Simulation summary

Au1 Mn2 Zr3 (P4/mmm)
functional: r2SCAN
magnitude of C_Q(Au): 307 MHz
highest NQR transition frequency for Au: 154 MHz

Ba1 In2 Pt1 Rh1 (P4/nmm)
functional: r2SCAN
V_zz at the Ba nucleus: -0.20 ×10²¹ V/m²
magnitude of C_Q(Ba): 1.15 MHz
highest NQR transition frequency for Ba: 0.577 MHz

Sc2RuGa3 (P63/mmc)
functional: r2SCAN
magnitude of C_Q(Ru): 4.50 MHz
highest NQR transition frequency for Ru: 1.35 MHz
η_Q(Ga): 0.14

Ba1 In1 Sr1 (I4mm)
functional: r2SCAN
V_zz at the In nucleus: -4.85 ×10²¹ V/m²
η_Q(In): 0.00
magnitude of C_Q(In): 90.5 MHz
highest NQR transition frequency for In: 15.1 MHz

Cu1 Ir2 La2 (C2/c)
functional: r2SCAN
V_zz at the Ir nucleus: -38.2 ×10²¹ V/m²
η_Q(Ir): 0.82

MgAu2F8 (I-4)
functional: r2SCAN
V_zz at the Au nucleus: -16.6 ×10²¹ V/m²
η_Q(Au): 0.11
magnitude of C_Q(Au): 220 MHz
highest NQR transition frequency for Au: 110 MHz

Al3 Ti1 Zr2 (P6_3/mmc)
functional: r2SCAN
Curie point temperature: 92 K
magnetic ordering temperature in the mean-field approximation: 103 K
asymptotic Curie temperature: 103 K
bandwidth of spin-wave excitations: 102 meV
magnon stiffness constant D: 600 meV Å²
A_exch: 1.8 pJ/m

Ruddlesden–Popper Ba3Sn2O7, Cl substitutional on O, 4e site at (0, 0, 0.31), most favorable growth conditions for the defect
functional: r2SCAN with HSE06 band edges
remark: further charges may be stable
defect formation energy at the valence band maximum (q = +1): -1.26 eV
defect formation energy at the valence band maximum (q = 0): 2.26 eV